Simulation summary

Sc6VTe2 (#189)
functional: r²SCAN+rVV10
remark: doubtful: it includes the strain energy of another functional's geometry
formation energy: -0.6 eV per atom

Bi2O2Se (101) surface (#139), d_slab = 11.1 Å
functional: HSE06@PBE
electron affinity: 3.0 eV

ordered SnSe0.5Te0.5 (#166)
functional: HSEsol
remark: doubtful: the step to a band edge, which was taken from another method's bands, may not hold here
theoretical band gap: 0.0 eV

ordered Si2.5Ge1.5C (#8)
functional: GFN1-xTB (tight binding)
density of states within about 0.4 eV of the Fermi level: 0.058 states/eV per atom

Hf2ZrSnO8 (#121)
functional: GGA-PBE
density: 8.355 g/cm³
mean distance to the nearest neighbour: 2.045 Å
lattice constant a: 5.103 Å
lattice constant c: 10.61 Å
mean distance from Zr to its 4 nearest neighbours: 2.149 Å
mean distance from Sn to its 4 nearest neighbours: 2.001 Å

LaGa2 (P6/mmm), (10-11) surface, 5.7 Å film
functional: LDA
remark: doubtful
density of states within about 0.2 eV of the Fermi level: 0.321 states/eV per atom

hcp Zn (0001) surface, d_slab = 12.4 Å
functional: PBE+D3(BJ)
surface energy: 0.8 J/m²
observed: surface energy 0.575 J/m² (hcp, single crystal, (0001) face, cleavage)

tetragonal cerium manganese germanide (CeMn₂Ge₂) (I4/mmm), neutral antisite Ce on the Mn sublattice, 25-atom supercell, elemental reference states
functional: PET-OMat-S (machine-learned potential)
formation energy: 2.0 eV

In (R-3m), (10-10) surface, 9.3 Å film
functional: WC
remark: doubtful: it includes the strain energy of another functional's geometry
surface energy: 0.5 J/m²
observed: In (phase not stated): mean surface energy 0.674 J/m² (high temperature, printed temperature unit doubtful)

ScTaRuFe (110) surface (#99), d_slab = 8.7 Å
functional: GGA-PBEsol
density of states within about 0.2 eV of the Fermi level: 0.861 states/eV per atom
spin polarisation near the Fermi level: -19.73 %
largest spin moment on one atom: 0.718 μB

ZrO2 (#137)
functional: PW91
remark: doubtful: it includes the strain energy of another functional's geometry
formation energy: -3.5 eV per atom
observed: ZrO2 (phase not stated): formation enthalpy -258.2 kcal/mol (298 K)

HfPdSi (001) surface (#62), d_slab = 7.6 Å
functional: GGA-PBE
surface energy: 2.3 J/m²